Simulation summary

We ran harmonic transition-state theory on optB88-vdW//rev-vdW-DF2 on the reaction Rh(acac)2* + O* → Rh(acac)* + CH3C(O)2CHC(CH3)O* on Rh(111) (acac: acetylacetonate) (remark: the same calculation in rev-vdW-DF2 missed its lab check on barriers; close to its periodic image, so may depend on the cell's size; DFT didn't follow the whole path) and found that its log10(kf/s⁻¹) at 200 °C, per site at unit coverages is -8.4, its log10(kf/s⁻¹) at 300 °C, per site at unit coverages is -4.3, its log10(kf/s⁻¹) at 400 °C, per site at unit coverages is -1.5 and its log10 of the reverse rate coefficient in s⁻¹ per surface site at 300 °C, for unit coverages of the reacting species is 8.0.
When the gas-phase dissociation CoHF⁺ → CoF⁺ + H is calculated with ωB97M-V//ωB97X-D3(BJ) (remark: not checked against measurements; spin-contaminated), the energy of dissociation at 0 K is 1.07 eV.
We ran LDA + Kubo-Greenwood on PBEsol geometries on Al randomly substituted for Cu in copper (#225) (mean over directions with stationary atoms, 2.9 defects for every 100 sites of the host lattice) (remark: not checked against measurements) and found that its residual (zero-temperature) resistivity is 2.7 μΩ·cm and its residual resistivity per unit defect concentration is 0.94 μΩ cm per % of sites.
When an O atom (bonded to 2 In and 1 Zn; 3.26 Å from the defect) at an O vacancy (charge +2; the missing O was bonded to 1 In, 1 Ga and 1 Zn; nearest metals Zn at 2.1 Å, Ga at 2.4 Å, In at 2.5 Å, In at 3.0 Å and Zn at 3.0 Å) in amorphous phase of In-Ga-Zn-O with 4:2:3 cation stoichiometry is calculated with r2SCAN meta-GGA (remark: not checked against measurements; a learned potential made the glass; without the cell's charged background, about 0.2 eV higher per unit of positive charge; with the core hole its sign may differ), the initial-state ΔBE(O 1s) vs. the O mean in the defect-free film is 0.09 eV and the initial-state ΔBE(O 1s) vs. the same atom without the defect is 0.18 eV.
We ran HSE06 on r²SCAN+rVV10 geometries on monoclinic P21/c ZrO₂ (polar-phase (111) in-plane lattice, ε∥ = 0%, this phase in its lowest-energy epitaxial orientation) (remark: not checked against measurements; the monoclinic phase is strongly distorted) and found that its energy difference from the polar Pca2_1 film, E − E_film(Pca2_1) is 16.1 meV per formula unit.
We ran r²SCAN+rVV10 on ZrO₂ in the tetragonal P42/nmc phase with 6.25% gallium and 6.25% niobium substitution on the cation sublattice (fully relaxed, single Zr₂₈Ga₂Nb₂O₆₄ SQS) (remark: the cell is held, and may deform if free) and found that its mean Born effective charge on Ga atoms is 3.35 e, its mean Born effective charge on Zr atoms is 5.44 e, its mean Born effective charge on Nb atoms is 6.33 e and its mean Born effective charge on O atoms is -2.68 e.
We ran PBEsol + Boltzmann transport with a constant relaxation time on BaPd₂Sb₂ (#139) (r2SCAN-optimized geometry) (remark: the same calculation in r2SCAN missed its lab check on Hall coefficients for a constant mean free path; without dispersion, so weakly bound layers or chains may lie too far apart) and found that its ordinary RH (B ∥ a, B → 0, 295 K) is 2.63 ×10⁻¹⁰ m³/C, its low-field ordinary Hall coeff. (295 K, B ∥ c, n-type negative) is -0.996 ×10⁻¹⁰ m³/C and its ordinary RH at 295 K (low-field limit, directional average, negative if electron-like) is 1.42 ×10⁻¹⁰ m³/C.
When AlH₂ on Al/Sc-terminated Al₃Sc(111) is calculated with optB88-vdW//rev-vdW-DF2 (remark: the same calculation in rev-vdW-DF2 missed its lab check; some starts fell apart, so it may be short-lived), the formation energy referenced to solid aluminum and H₂ gas is -0.60 eV.